| compound | case | theory | displacement of Te from the lattice site [Å] |
|---|---|---|---|
| Ge | point defect Te_Ge, charge +1, 1 unpaired electron | r²SCAN | 0.00 |